Computed values

| Formula | Symmetry | Case | Functional | Remark | Result |
|---|---|---|---|---|---|
| Mn2CdSi | P4/mmm | - | GGA-PBEsol | - | lowest optical phonon at the zone centre (negative if imaginary) 113.0 cm⁻¹ |
| TiMoPtNi | Pmmm | - | PET-OMat-S (machine-learned potential) | - | energy of formation -0.4 eV per atom |
| HfCoNiIn | I$\bar{4}$m2 | - | r²SCAN | - | volume 15 Å³ per atom |
| InHBrI | R3m | in the YHBrI lattice | r2SCAN+D3(BJ) | - | calculated smallest direct gap 1.254 eV |
| LuSbO$_{4}$ | P2/c | in the LuBiO$_{4}$ lattice | ωB97X | - | calculated smallest direct gap 8.516 eV |
| BaIn2Se4 | I422 | - | HSE | - | density 5.071 g/cm³; mean distance to the nearest neighbour 2.726 Å; lattice constant a 8.146 Å; lattice constant c 6.740 Å; mean distance from Se to its 2 nearest neighbours 2.604 Å |
| Pd$_{3}$MgCu$_{2}$ | P$\bar{3}$m1 | - | r²SCAN | - | resistivity from phonons at 300 K (in the basal plane) 3.238 μΩ cm; resistivity from phonons at 300 K (along c) 3.856 μΩ cm; electron-phonon coupling constant λ 0.137; electrons' mean free path at 300 K 27.99 nm |
| NiFeSe$_{2}$ | P$\bar{4}$m2 | - | r2SCAN+rVV10 | not the ground state | calculated band gap 0.0 eV |